Simulation summary

## In3Al2GaSe6, nanosheet, uniaxial ε = +0.75% along the shortest lattice translation
PBE results
energy relative to the unstrained structure: 0.292 meV/atom
σ2D (uniaxial, tensile positive): 0.402 N/m

## tetragonal FeGa2Te4 [P-42m]
SevenNet-0 (machine-learned potential) results
remark: not the ground state
volume per atom: 31.4 Å³ per atom

## tetragonal AgIn2 [I4/mmm]
LDA results
computed band gap: 0.00 eV
lab value: AgIn2 (C16, I4/mcm): band gap 0 eV (a metal, no gap)

## monoclinic Nb2Mo4IrPt [Pm], -0.8% [010] uniaxial strain
LDA results
volume per atom: 15.4 Å³ per atom

## trigonal Ti2MoCN2 [P-3m1], +1.6% [1-100] uniaxial strain
r2SCAN results
electronic density of states near the Fermi level (within about 0.4 eV): 0.393 states/eV per atom
energy relative to the unstrained structure: 3.188 meV/atom
uniaxial stress σ (positive in tension): 6.684 GPa

## ZrSnSe4 [P-3m1]
PBE0@PBE results
computed smallest direct gap: 2.241 eV

## hexagonal Mo3AlC2 [P6_3/mmc]
PET-OMat-S (machine-learned potential) results
lowest zone-center optical phonon frequency (negative if imaginary): 54.74 cm^-1

## 14H-silicon carbide, (0001)-plane biaxial strain: +2%
PET-OMat-S (machine-learned potential) results
energy relative to the unstrained structure: 14.17 meV/atom
mean in-plane stress σ∥ (positive = tensile): 10.36 GPa

## Hf2WMoN4 [P4mm]
r2SCAN results
volume per atom: 10.9 Å³ per atom

## orthorhombic Cd3MnTe4 [Pmm2]
r2SCAN results
volume per atom: 34.3 Å³ per atom

## monoclinic GeSi2N4 [Pm]
MACE-MPA-0 (machine-learned potential) results
volume per atom: 11.2 Å³ per atom

## wurtzite magnesium telluride, (10-10)-plane biaxial strain: +1.5%
PET-OMAD-S+D3(BJ) (machine-learned potential) results
energy relative to the unstrained structure: 2.129 meV/atom
mean in-plane stress σ∥ (positive = tensile): 0.732 GPa